First-principles data

## Hf3Zr3Cu2Au (I4mm), (110) surface
r²SCAN results
WF: 3.86 eV

## ReTl2O3F3 (#156), start: r²SCAN
GW (G0W0@r2SCAN) results
calculated VBM–CBM gap: 5.12 eV

## GaCoFe4 (#123)
r2SCAN+DMFT at 600 K with a fixed double counting, paramagnetic, from the conductivity under 0.5 eV results
DMFT plasma frequency from the optical conductivity below 0.5 eV: 4.39 eV

## SnGa2MgP4 (#82)
HSE06 results
calculated VBM–CBM gap: 1.78 eV

## Bi (Im-3m)
Meep, on r2SCAN results
dense-line contrast of the mask: 92.6 %
best focus (BF) difference between two pitches on the photomask: 17.3 nm

## VCoO4 (#109)
r2SCAN+U results
net spin moment: 0.00 Bohr magnetons per atom

## BiLa9P6S2 (#148), element: P, hole: whole
r2SCAN, with a whole hole results
first inflection point of the P K-edge with a full core hole: 2141.7 eV
P K-edge first-peak energy with a full core hole: 2145.1 eV
full-core-hole (FCH) P 1s photoabsorption cross section at the lowest-energy peak: 0.191 Mb
position of the most intense feature in the phosphorus K-edge spectrum calculated with a full 1s hole: 2145.1 eV

## InI3 (#12)
r²SCAN results
calculated density: 4.88 g cm⁻³
energy above the convex hull of competing phases: -104 meV atom⁻¹
E_coh: 2.17 eV per atom
expt.: InI3 (P21/c): density 4.68 g/cm³, cohesive energy 2.06 eV per atom (heats of formation)

## PtMgO3 (#148)
HSE06 results
calculated minimum direct band gap: 4.05 eV
calculated band gap with SOC: 3.92 eV
calculated density: 8.32 g cm⁻³
energy above the convex hull of competing phases: 20 meV atom⁻¹

## Sn4GePI (Fdd2)
r2SCANh results
formation energy: -0.03 eV per atom

## Ta6AuLi5Cs12O24 (#8)
r2SCANh results
volume: 21.0 Å^3/atom

## PtRhMg4 (#97)
r²SCAN results
compression modulus: 71 GPa

## chalcopyrite AlCuTe2, (102)-oriented surface
r2SCAN+rVV10 results
surface energy γ: 0.57 J m⁻²

## PbBi3 (R3m), no spin
r2SCAN+rVV10 results
volume: 34.0 Å^3/atom

## CuIr2Ni2 (#12)
r2SCAN+rVV10 results
compression modulus: 260 GPa

## Lu2Ge3O9 (#198)
r2SCANh results
static dielectric constant ε0: 7.0

## 3R-RhCuO2, gap: HSE06, wavelength: 365, period: 100, width: 30, height: 150
r2SCAN with the gap of HSE06, with independent particles results
film n at 365 nm: 3.82
optical constant k of the film at 365 nm: 0.79

## bixbyite Al2O3 (Ia-3)
HSE06 results
calculated minimum direct band gap: 7.35 eV
expt.: Al2O3 (α (sapphire), R-3c): band gap 8.8 eV

## NiP2 (#61), (100)-oriented surface, no spin
r²SCAN results
WF: 5.15 eV

## TiMnBi2O6 (#146), (2-1-13)-oriented surface
r2SCAN+U results
surface energy γ: 0.84 J m⁻²

## YTe2S (#63)
r2SCAN+rVV10, from the Fermi surface results
directionally averaged Drude plasma energy: 6.75 eV

## WVO5 (#31)
r2SCAN+U results
remark: the magnetic order is undecided
net spin moment: 0.14 Bohr magnetons per atom

## CoTe (P63/mmc), (20-21) surface
r²SCAN results
surface energy γ: 0.56 J m⁻²

## BeZnS2 (#115)
r²SCAN results
volume: 16.9 Å^3/atom